amorphous oxide of In and Ga in the atomic ratio 1:2, O atom (bonded to 1 In and 2 Ga; 2.84 Å from the defect) at an O vacancy (charge +2; the missing O was bonded to 2 In and 1 Ga; nearest metals Ga at 2.1 Å, In at 2.2 Å, In at 2.4 Å, Ga at 2.9 Å and Ga at 3.4 Å)
functional: r2SCAN
remark: not checked against measurements; a learned potential made the glass; without the cell's charged background, about 0.2 eV higher per unit of positive charge; with the core hole its sign may differ
O 1s BE shift (initial state only) vs. mean O BE of the defect-free film: 0.01 eV
initial-state O 1s core-level binding energy shift relative to the same atom in the defect-free structure: 0.35 eV

reaction of adsorbed MoCl₄ with adsorbed SiCl₃ to adsorbed MoCl₃ and adsorbed SiCl₄ on Mo/Si-terminated tetragonal MoSi₂(110)
functional: harmonic transition-state theory on optB88-vdW//rev-vdW-DF2
remark: the same calculation in rev-vdW-DF2 missed its lab check on barriers
log10 of the forward rate constant in s⁻¹ at 200 °C, per site at unit coverages: 3.2
log10 of the forward rate constant in s⁻¹ at 300 °C, per site at unit coverages: 5.0
log10 of the forward rate constant in s⁻¹ at 400 °C, per site at unit coverages: 6.3
base-10 logarithm of the per-site reverse rate constant in s⁻¹ at 300 °C and unit coverages: 11.0

KNbO₃ crystallized in a perovskite lattice, (110) epilayer with 0% biaxial strain, sp. gr. R3m
functional: LDA
remark: not checked against measurements; one mode may be slightly unstable
E(strained) − E(stress-free): -0.8 meV per formula unit
in-plane stress (σxx + σyy)/2 (tensile positive): 0.1 GPa

distorted cubic TaN(100) without adsorbates, C atom (bonded to 3 H and Pt; C-Pt 2.03 Å) of intact adsorbed Pt(MeCp)Me3, adsorbate coverage of 0.65 per nm²
functional: RPBE ΔSCF on r2SCAN+rVV10 geometries
remark: not checked against measurements; the thin slab distorts; the surface is metastable, as it has a lower form; partly dissociated, with a bond stretched by over 18%; the slab is probably too thin, so it may be 0.4 eV off
C 1s binding energy plus the adsorbate-free surface's work function, minus the 1s binding energy of C bonded to 3 H and Pt in gas-phase Pt(MeCp)Me3: -1.50 eV

amorphous In-Zn oxide (In:Zn = 1:2), O atom (bonded to 1 In and 3 Zn; 3.32 Å from the defect) at interstitial H (charge +1; as a hydroxyl; nearest metals Zn at 2.3 Å, In at 2.5 Å, In at 2.6 Å, In at 2.8 Å and In at 2.9 Å)
functional: r2SCAN
remark: such values missed their lab check; a learned potential made the glass
¹⁷O quadrupole coupling constant (C_Q): -2.11 MHz
electric field gradient asymmetry parameter: 0.74

the reaction Ni(tmeda)Cl2* → Ni(CH3N(CH2)CH2CH2N(CH3)CH3)Cl2* + H* on Al/Ni-terminated NiAl(110) precovered with 7.3 CH3 per nm², 1.64 nm² cell, tmeda: tetramethylethylenediamine
functional: harmonic transition-state theory on rev-vdW-DF2
remark: this method missed its lab check on clean surfaces' barriers; any barrier to entering the layer is left out; may be too fast, as any rise to the separated fragments isn't counted; further bonds break past the saddle
log10(reaction probability per collision from the gas) at 300 °C, site blocking by the layer ignored: -4.5

bare Ir(111), band of the torsion of CH3 bonded to N (4 modes per cell) at the reacting site after the step Hf(NMe2)4 → Hf(NMe2)3* + NMe2*, 1.0 nm² cell
functional: r2SCAN+rVV10
remark: not checked against measurements; the product may have lower forms
IR intensity per cell with the field normal to the surface: 0.6 km/mol

amorphous oxide of In and Zn in the atomic ratio 2:1, O atom (bonded to 2 In and 1 Zn; 2.88 Å from the defect) at interstitial H (charge -1; as a hydroxyl; nearest metals In at 2.4 Å, In at 2.6 Å, Zn at 2.7 Å, Zn at 2.7 Å and In at 2.8 Å)
functional: HSE06 on r2SCAN geometries
remark: such values missed their lab check; a learned potential made the glass; it may ionize in a larger cell; metals trap two of the electrons, and in HSE06 such forms are almost never as stable as charge +1
¹⁷O quadrupole coupling constant (C_Q): 3.75 MHz

gas-phase dissociative ionization e⁻ + Nb(OMe)3 → Nb(OMe)2 + OCH3⁺ (rearranged) + 2 e⁻
functional: CCSD(T)//ωB97X-D3(BJ)
remark: not checked against measurements
thermodynamic threshold (T = 0 K): 11.42 eV

baddeleyite (O₂Zr), Si–Si complex (Si_Zr–Si_Zr), charge +1, C1 symmetry, local vibrational mode: the 2nd highest of 3
functional: r2SCAN
remark: its lab check passed, but had no case like this
isotopic shift of the harmonic frequency on replacing both ²⁸Si atoms of the defect with ³⁰Si: -13.5 cm⁻¹

16-formula-unit anatase TiO₂ cell containing 1 Zn_Ti and 2 F_O, most stable of the configurations tested, unstressed
functional: HSE06 on r2SCAN+rVV10 geometries
remark: the same calculation in r2SCAN+rVV10 missed its lab check; these methods wrongly put other TiO2 phases below rutile
energy relative to rutile: -62.0 meV per formula unit

amorphous In-Ga-Zn oxide (In:Ga:Zn = 5:1:3), O atom (bonded to 2 In and 1 Ga; 2.98 Å from the defect) at an O vacancy holding one H (charge +1; as H on metal; the missing O was bonded to 3 In and 1 Zn; nearest metals Zn at 1.9 Å, In at 2.1 Å, In at 2.2 Å, In at 2.8 Å and Zn at 3.0 Å)
functional: r2SCAN
remark: not checked against measurements; a learned potential made the glass; without the cell's charged background, about 0.2 eV higher per unit of positive charge; with the core hole its sign may differ
O 1s BE shift (initial state only) vs. mean O BE of the defect-free film: 0.20 eV
initial-state O 1s core-level binding energy shift relative to the same atom in the defect-free structure: 0.09 eV

monoclinic HfO₂, O–W complex (Oᵢ–W_Hf), charge -1, spin 1/2, about C1 symmetry, nucleus: O with 1 W at 2.05 Å, 2 Hf at 2.06 to 2.09 Å and 1 O at 2.33 Å, 2.05 Å from the atom with the most spin
functional: r2SCAN on HSE06 geometries
remark: in a test radical the isotropic part was over 25% off the all-electron value
isotropic ¹⁷O hyperfine constant A_iso: -2.64 MHz
anisotropic part b of the ¹⁷O hyperfine interaction (A∥ = a_iso + 2b): -3.40 MHz

regular Si-Si bond near the SiO₂/relaxed Si₀.₅Ge₀.₅(001) interface, 0.7 Å into the Si0.5Ge0.5 from interface 2, at a site bonded to 1 Ge + 1 O + 2 Si, Fermi level at the VBM of Si0.5Ge0.5
functional: HISS
remark: one site in one model; not checked against measurements
formation energy relative to the as-built neutral site at charge 0: 0.00 eV

h-BN (P6₃/mmc), Mg–C complex (Mg_B–C_B), charge state -1, total spin S = 1/2, near-C1 symmetry, experimental lattice constants
functional: DD-PBE0 on HSE06 geometries
remark: this charge is never the stable one
net spin magnetization summed over all B sites: 0.41 electrons
net spin magnetization summed over all C sites: 0.46 electrons
net spin magnetization summed over all Mg sites: 0.02 electrons
net spin magnetization summed over all N sites: 0.11 electrons

hydroxylated alpha-phase Al₂O₃ (0001) with 15.3 × 10¹⁴ bridging OH groups per cm², C atom (in C2H5Al; bonded to 2 H, C and Al) of the adsorbed product of the step O-H* + O-AlEt2* → (O)2AlEt* + C2H6 (earlier: AlEt3 monomer binds at O-H and loses Et as C2H6), adsorbate coverage of 0.73 per nm²
functional: HSE06 ΔSCF on r2SCAN+rVV10 geometries
remark: not checked against measurements; the product may have lower forms
C 1s BE shift from C bound to 2 H, C and Al in gas-phase TEAl: -1.55 eV